We ran r²SCAN on Li2CoGaF7 [Imma, no. 74] and found that its largest spin moment on one atom is 2.770 μB.